Calculated properties

1. Sn$_2$GeSiO$_8$ in C2, (001)-plane biaxial strain: -1.5%, cell clamped out of plane: DFT (PBEsol) electron band mass 0.45 mₑ
2. ScAl$_3$N$_4$ in P3m1: DFT (PBEsol) electron band mass 0.93 mₑ
3. trigonal Ge3SSeTe in P3m1, trigonal: GLLB-SC electron band mass 0.29 mₑ
4. ZrGeO$_4$ in P$\bar{4}$m2, under 12 GPa: GLLB-SC electron band mass 0.34 mₑ
5. Hf$_3$TiO$_8$ in P$\bar{4}$3m: revPBE electron band mass 2.16 mₑ
6. 3C-SiC: PBE+D4 (remark: doubtful: the result may have an error that comes from the set-up or the analysis) electron band mass 0.29 mₑ [expt.: electron mass 0.32 m_e (3C, conductivity)]
7. TaNbO$_5$ in Pmc2$_1$, biaxially strained by -1.5% in the (001) plane: DFT (PBEsol) electron band mass 0.72 mₑ
8. Pb$_2$WMoO$_8$ in I$\bar{4}$, biaxially strained by +1.5% in the (100) plane: optB88-vdW (remark: doubtful) electron band mass 1.15 mₑ